Q: What does r2SCAN+rVV10 give for the reaction O-H* + HfCpCl3 → O-Hf(C5H5)Cl2* + HCl (HfCpCl3 = trichloro(cyclopentadienyl)hafnium) at a full inhibitor layer of acetic acid (bound by AcOH + OH* → C2H3O2* + H2O; 3.4 per nm²) on amorphous SiO₂ film surface with an areal OH density of 4.1/nm² (1.45 nm² cell) (remark: an unconfirmed saddle; one patch of a glass that a learned potential made; the slab has a lower form)?
A: The Bader charge of the reacting O atom at the transition state is -1.55 e, the Bader charge of the reacting H atom at the transition state is 0.39 e, the Bader charge of the reacting Hf atom at the transition state is 2.46 e and the Bader charge of the reacting Cl atom at the transition state is -0.36 e.